Simulation summary

unsupported 6-cation-layer HfO2 (101) slab cleaved from the tetragonal P42/nmc phase, indexed on a 3.6 × 3.6 × 5.2 Å cell, bare, doped with 2 Al for Hf and 1 O vacancy per 45 Å² cell, dopants in the outermost cation layer; r2SCAN+rVV10 (remark: not checked against measurements; the doped film is only metastable); ⟨ECoN⟩ of Al 4.35; mean Al–ligand bond length 1.825 Å; avg. Al partial charge (Bader) 2.48 e; minimum Al–Al separation 2.81 Å; shortest Al–vacancy distance d(Al–V_O) 2.49 Å; mean bond-vector change far from the dopant atoms 0.02 Å